According to MACE-MPA-0 (machine-learned potential), NbRh2CuAl8 (Cmmm) has a V/N of 17.7 A^3/atom.